Calculated properties

Fd-3m TiW(100) [bcc (100)] on Fm-3m HfN(100); r2SCAN+rVV10; work of separation (WoS) 5.04 J m⁻²; minimum interfacial distance 2.14 Å; work function difference (TiW minus HfN) 1.63 eV
film of 1T-PtTe2(0001) on fcc Au(111); r2SCAN+rVV10; work of separation (WoS) 1.07 J m⁻²; minimum interfacial distance 2.74 Å; work function difference (PtTe2 minus Au) -0.772 eV